When a Ga atom (bonded to 4 O at 1.82 to 1.91 Å) in amorphous In-Ga-Zn oxide (In:Ga:Zn = 2:3:1) (defect-free, quenched sample 5) is calculated with HSE06 on r2SCAN geometries (remark: such values missed their lab check; a learned potential made the glass; the sign means little, as η is near 1), the quadrupole coupling C_Q of ⁷¹Ga is -22.0 MHz.
We ran LAK on r2SCAN geometries on a Ga atom (neighbours O at 1.85, 1.88, 1.98 and 2.16 Å; H at 1.62 Å; nearest metal Ga at 2.83 Å; 1.62 Å from the defect) at an O vacancy holding one H (charge 0; as H on metal; the missing O was bonded to 3 Ga and 1 Zn; nearest metals Ga at 1.6 Å, Ga at 1.9 Å, Ga at 2.0 Å, Zn at 2.6 Å and Ga at 3.5 Å) in a-Ga-Zn-O (cation ratio Ga:Zn = 5:1) (remark: a learned potential made the glass; this form is never the stable one in HSE06) and found that its net s spin on the atom (in its PAW sphere) is 0.022 electrons, its net p spin on the atom (in its PAW sphere) is 0.029 electrons and its net d spin on the atom (in its PAW sphere) is 0.004 electrons.
When the gas-phase protolysis of Rh(hfac)(CO)2 by CH3OH to Rh(CH3O)(CO)2 + H(hfac) (Hhfac: hexafluoroacetylacetone (enol), hfac: hexafluoroacetylacetonate) is calculated with ωB97X-D3(BJ), the reaction entropy at 298 K and 1 bar is 44.1 J/(mol K) and the zero-point contribution to the reaction enthalpy is -0.7 kJ/mol.
When antipolar Pbca ZrO2:Al (Al on 6.25% of cation sites, compensating O vacancies on 1.56% of O sites), adjacent cation planes normal to b of the polar phase filled with dopant in turn (unstrained Zr30Al2O63 supercell) is calculated with r2SCAN+rVV10 (remark: not checked against measurements), the shortest edge of the pseudocubic cell is 5.021 Å, the middle edge of the pseudocubic cell is 5.069 Å and the longest edge of the pseudocubic cell is 5.232 Å.
When the formation of [Ir(C2H3N3)(OH)(H2O)4]²⁺ from [Ir(H2O)6]³⁺ and C2H2N3⁻ in aqueous solution with release of H2O (ligand, in any protonation state: 1,2,4-triazole) is calculated with DLPNO-CCSD(T)/CBS//B3LYP-D4 plus ωB97M-V/SMD solvation with no outer waters (remark: the same calculation in ωB97M-V/SMD missed its lab check; the method's mean absolute error on like measurements is 9.5 log units), the log10 of the binding constant at 25 °C is 29.3.
When SiMe3(NMe2) adsorbed on bare tetragonal SrTiO3(001), TiO2-ended (non-dissociative adsorption, θ = 0.83 nm⁻²) is calculated with r2SCAN+rVV10 (remark: not checked against measurements; the real surface's reconstruction is left out; at best metastable, as a reacted form is lower in r2SCAN+rVV10), the adsorption energy (negative if bound) is -1.61 eV.
When cyclo[C(CH3)(SiCl2)CHCHCHCH]* splitting into cyclo[C(CH3)(SiCl)CHCHCHCH]* and Cl* on Si-terminated HfSi(210) (lattice axes b < c < a) is calculated with rev-vdW-DF2 (remark: this method missed its lab check), the activation barrier from the adsorbed reactant is 0.04 eV.
When gas-phase CH3CH2I activation by Ni(PF3)3 through oxidative addition to yield Ni(C2H5)I(PF3)3 is calculated with transition-state theory with Eckart tunneling on r2SCAN-D4//ωB97X-D3(BJ) (remark: the same calculation in ωB97M-V missed its lab check on rates; may be far slower at low pressure; backside and radical paths weren't searched), the log10 of the rate constant in cm³ molecule⁻¹ s⁻¹ (100 °C, high-pressure limit) is -19.4, the log10 of the rate constant in cm³ molecule⁻¹ s⁻¹ (200 °C, high-pressure limit) is -18.6, the log10 of the rate constant in cm³ molecule⁻¹ s⁻¹ (300 °C, high-pressure limit) is -18.1 and the log10 of the rate constant in cm³ molecule⁻¹ s⁻¹ (400 °C, high-pressure limit) is -17.7.